Within rev-vdW-DF2, the reaction SiCl4* → SiCl3* + Cl* on Si-terminated CoSi2(111) precovered with 3.4 acac per nm² (1.49 nm² cell, acac: acetylacetonate) (remark: the layer has a lower arrangement that the search missed; the barrier may be too high, as the path starts above the reactants' lowest state; the surface itself rearranges; counts from the reactant's rearranged layer; the top may be too high, as its layer is in a higher form than the reactant's; the barrier may be too low, as DFT didn't follow the whole path) is found to have a Si-Cl distance in the transition state (breaking bond) of 2.36 Å, a magnitude of the transition state's imaginary frequency (rigid slab) of 165 cm-1, a net Bader charge on the adsorbate in the transition state of -0.69 e and a zero-point correction to the forward barrier of -0.05 eV.
the reaction SiH3Cl* → SiH3* + Cl* on Si-terminated tetragonal MoSi2(112) precovered with 4.0 N(CH3)2 per nm² (1.24 nm² cell) was studied in rev-vdW-DF2 (remark: the barrier may be too low, as DFT didn't follow the whole path), where its Si-Cl distance in the transition state (breaking bond) equals 3.42 Å, its magnitude of the transition state's imaginary frequency (rigid slab) equals 53 cm-1, its net Bader charge on the adsorbate in the transition state equals -0.44 e and its zero-point correction to the forward barrier equals -0.04 eV.